Calculated properties

When Cd2Zn3HgS3Se3 (Cm) is calculated with PBEsol, the hole effective mass (harmonic mean over directions) is 0.196 m₀, the median ħω of optical transitions is 5.037 eV and the Cd2Hg4S3Se3–Cd2Zn4S3Se3 mixing energy (Cm endmembers as reference) is 3.845 meV/atom. We ran HSE06 on a thin (110)-oriented layer of Sr2Au2Bi (slab thickness of about 14 Å, indexed in the ordered cell, Sr atoms nearest the surface replaced with Ca) and found that its mean density of states in a window of roughly ±0.2 eV centred on EF is 0.233 states/eV per atom. We ran PBEsol+D3 on BaSrCdPBi(110) surface (Cmc2_1) (thickness t = 13.3 Å) and found that its ionisation energy is 2.77 eV. We ran HSE06 on Ag4CuAl3 (P2/m) and found that its computed bandgap is 0.00 eV. We ran PBEsol on substitutional O on the N site in CrWCN (P3m1) (1 out of 9) and found that its mean density of states in a window of roughly ±0.4 eV centred on EF is 0.525 states/eV per atom, its electron spin polarization in an energy window around EF is 12.20 %, its M_tot per cell is 2.443 μB and its maximum atom-resolved spin moment is 0.776 μB. When the (100) surface of ZrPd2Zn2 (P4/mbm) (11.0 Å film) is calculated with r²SCAN, the work function is 4.47 eV. We ran SevenNet-0 (machine-learned potential) on a neutral Te-on-Se antisite defect (site 1 of 4) in Cd6SSe4Te (Cm) (36-atom supercell, elemental reference states) and found that its energy of formation is 0.40 eV. We ran r2SCAN+D3(BJ)-ATM on Nb2O3 (R-3) and found that its cell volume per atom is 13.6 Å³ per atom. We ran HSE06 on a neutral B interstitial defect in Sc8Te (P-62m) (27-atom host supercell, Sc-rich regime) (remark: doubtful: it includes the strain energy of another functional's geometry) and found that its energy of formation is -0.15 eV. When W6Ni7 (R-3m) is calculated with EAM (force field) (remark: without LO-TO splitting), the ω_max(Γ) is 382 cm-1. When substitutional Zr on the Ta site in D022 TaAl3 (1 out of 9) is calculated with rev-vdW-DF2 (remark: doubtful: it includes the strain energy of another functional's geometry), the substitution energy E_sub is -0.67 eV. When a neutral I-on-Te antisite in HfTeHI (R3m) (28-atom cell, from the pure elements) is calculated with LDA (remark: doubtful: it includes the strain energy of another functional's geometry), the energy of formation is 0.31 eV. We ran PBEsol on substitutional Cd on the Ga site (site 4 of 4) in Ga8P7As (Fmm2) (1 out of 24) (remark: doubtful) and found that its substitution energy E_sub is 1.30 eV. We ran WC on IrSn2 (Fm-3m) and found that its mean density of states in a window of roughly ±0.2 eV centred on EF is 0.451 states/eV per atom and its average Fermi velocity is 7.433 10⁵ m/s. When the (100) surface of V2WCr3 (Cmmm) (6.2 Å film) is calculated with r²SCAN, the mean density of states in a window of roughly ±0.2 eV centred on EF is 1.261 states/eV per atom. When La6IrSn2 (P-62m) is calculated with OFR2 (remark: doubtful: it includes the strain energy of another functional's geometry), the E_form is -0.67 eV atom⁻¹.